First-principles data

[rev-vdW-DF2] adsorbed Rh(CH2CHCH2)2 on Rh(111) with preadsorbed CO at 5.7 per nm², cell cross-section 1.57 nm^2: shortest bond from adsorbate Rh to surface Rh = 2.47 Å, shortest bond from adsorbate C to surface Rh = 2.13 Å, longest Rh-C bond length within the adsorbate = 2.22 Å, longest C-C bond length within the adsorbate = 1.47 Å